Crystal	Space group	Theory	Average electron effective mass [m0]
Ruddlesden-Popper distrontium stannate	I4/mmm, tetragonal	DFT (PBEsol)	0.35